Calculated properties

MACE-MPA-0 (machine-learned potential) run on Rh₂Co₃PtAl₂ (Pmmm) finished: formation energy = -0.4 eV/atom
PBEsol+DMFT run on MnGe₄Te₅ (I4) (remark: not the ground state) finished: largest lasting moment of a d shell in the paramagnet = 4.734 μB, largest instantaneous moment of a d shell = 4.764 μB
SCAN run on LuCu₆N₈ (Fm-3m), in the LuCu₆O₈ lattice (remark: doubtful: the run may have ended in a false, metastable or unconverged electronic or spin state) finished: magnetic moment = 0.0 μB/atom
rVV10 run on C₄H₆N₆Se₃ (C2/c) (remark: without LO-TO splitting) finished: highest zone-center phonon = 3436 cm-1
CHGNet 0.3.0 (machine-learned potential) run on CoNi₃ (P-6m2), biaxial ε_∥ = +1.5%, (0001) plane finished: energy relative to the unstrained cell = 4.773 meV/atom, mean in-plane stress, positive in tension = 4.538 GPa
r2SCAN run on NiCu2Al4 (Cmmm) finished: bulk modulus = 133 GPa
MN12-SX run on Al₂Ru (P4/mmm) finished: density of states within about 0.4 eV of the Fermi level = 0.285 states/eV per atom
BEEF-vdW run on Ti3NbC2N2 (R3m), -3% uniaxial strain along [11-20] finished: density of states within about 0.2 eV of the Fermi level = 0.380 states/eV per atom
r2SCAN run on Ir₂CuAl (P4/mmm) finished: formation energy = -0.4 eV/atom
PBEsol run on Cu₂BiScSe₄ (Amm2) finished: onset of strong absorption (10 per μm) = 1.132 eV, reflectance at 589 nm = 40.85 %, refractive index at 589 nm = 3.711, extinction coefficient at 589 nm = 1.704, refractive index at 193 nm = 1.530, extinction coefficient at 193 nm = 1.696
PET-MAD-S 1.6 (machine-learned potential) run on Pb2HfTiO6 (P4/mmm), P4/mmm order with 67% unlike pairs finished: volume = 13 Å³/atom
HSE06 run on SrLa₃Te₄ (Cmmm) finished: density of states within about 0.2 eV of the Fermi level = 0.451 states/eV per atom